DFT results

CsCl-type RuTi was studied in revPBE, where its density of states N(E) averaged over approximately EF ± 0.2 eV equals 0.272 states/eV per atom and its mean carrier speed at the Fermi energy equals 6.196 10⁵ m/s.